Simulation summary

Task: estimate the PBEsol result for trigonal TaWSi₂C₄ (space group P3m1).
Answer: lowest optical phonon at the zone centre (negative if imaginary) 72.56 cm⁻¹

Q: What does r2SCAN give for rhombohedral CaCd₂Zn₂Te₅ (space group R3m) (+0.75% [0001] uniaxial strain)?
A: The lowest optical phonon at the zone centre (negative if imaginary) is 12.47 cm⁻¹.

Q: What does HSE06+D3 give for rhombohedral H₃SBr (space group R3m) (uniaxial strain ∥ [1-100]: +3%, transverse dimensions constant)?
A: The lowest optical phonon at the zone centre (negative if imaginary) is 92.56 cm⁻¹.

Q: What does PBEsol give for monoclinic ordered Ga₀.₇₅Al₀.₂₅P₀.₂₅Sb₀.₇₅ (space group Cm)?
A: The lowest optical phonon at the zone centre (negative if imaginary) is 45.34 cm⁻¹.

Task: estimate the PBEsol result for hexagonal Hf₂Zr₃TiN₆ (space group P-62m).
Answer: lowest optical phonon at the zone centre (negative if imaginary) 152.6 cm⁻¹, resistivity from phonons at 300 K (in the basal plane) 29.74 μΩ cm, resistivity from phonons at 300 K (along c) 10.02 μΩ cm, electron-phonon coupling constant λ 0.358 and electrons' mean free path at 300 K 8.638 nm

Q: What does PBEsol give for trigonal Ba₃FeBi₂O₉ (space group P-3m1) (remark: doubtful: two programs disagree under PBEsol)?
A: The lowest optical phonon at the zone centre (negative if imaginary) is 32.33 cm⁻¹.

Q: What does HSE06 give for CsAgO2 (space group C2/c)?
A: The lowest optical phonon at the zone centre (negative if imaginary) is 50.02 cm⁻¹.

Task: estimate the r2SCAN result for monoclinic Mg₃Te₂S (space group Cc).
Answer: lowest optical phonon at the zone centre (negative if imaginary) 47.40 cm⁻¹, mean electronic relative permittivity 4.699 and long-wavelength refractive index (mean over directions) 2.168

Task: estimate the rVV10 result for In3GaSe2S2 (space group R3m) (at 3 GPa).
Answer: lowest optical phonon at the zone centre (negative if imaginary) 30.50 cm⁻¹

Task: estimate the PET-MAD-S 1.6 (machine-learned potential) result for wurtzite CdS (space group P6₃mc).
Answer: lowest optical phonon at the zone centre (negative if imaginary) 40.39 cm⁻¹

Q: What does r2SCAN give for orthorhombic Ba₂Au₄ZnGaIn₂ (space group C222) (-1% biaxial strain parallel to (001))?
A: The lowest optical phonon at the zone centre (negative if imaginary) is 20.25 cm⁻¹.

Task: estimate the r2SCAN+D3(BJ) result for trigonal Zr₃SeTe₅ (space group P3m1) (+0.8% biaxial strain parallel to (0001)).
Answer: lowest optical phonon at the zone centre (negative if imaginary) 19.92 cm⁻¹